DFT results

compound & case & method & remark & result \\
\hline
bare Cu(111) & H2O adsorbed on a full inhibitor layer of aniline (bound by aniline → C6H6N* + ½ H2; 5.4 per nm²), 1.48 nm² cell & r2SCAN+rVV10 & the reference surface relaxed to a lower form & supercell dipole moment change due to adsorption, positive when the positive end points to the vacuum 0.09 e Å; ΔWF upon adsorption -0.12 eV; ZPE correction to the adsorption energy 0.10 eV; harmonic adsorption entropy at 250 °C and 1 bar -152 J/(mol K) \\
hydroxylated (-111) surface of monoclinic ZrO$_{2}$, with 4.5 bridging OH groups per nm² & H2O adsorbed on a full inhibitor layer of (dimethylamino)trimethylsilane (bound by SiMe3(NMe2) + H* → SiC3H9* + C2H7N; 3.0 per nm²), 1.33 nm² periodic slab model & r2SCAN+rVV10 & - & supercell dipole moment change due to adsorption, positive when the positive end points to the vacuum 0.08 e Å; ZPE correction to the adsorption energy 0.11 eV; harmonic adsorption entropy at 250 °C and 1 bar -155 J/(mol K) \\
bare Si(100), with buckled dimers (p(2×2)) & GeCl4 adsorbed, 1.18 nm² cell & r2SCAN+rVV10 & a lower, reacted state exists & supercell dipole moment change due to adsorption, positive when the positive end points to the vacuum 0.16 e Å; ZPE correction to the adsorption energy 0.01 eV; harmonic adsorption entropy at 250 °C and 1 bar -148 J/(mol K) \\
methylated a-SiO$_{2}$ (SiOCH model) with 2.8 Si-CH$_{3}$ and 1.4 OH per nm² & B2H6 adsorbed, 1.45 nm² periodic slab model & r2SCAN+rVV10 & one patch of a glass that a learned potential made; the slab may have a lower form & supercell dipole moment change due to adsorption, positive when the positive end points to the vacuum -0.07 e Å; ZPE correction to the adsorption energy 0.03 eV; harmonic adsorption entropy at 250 °C and 1 bar -121 J/(mol K) \\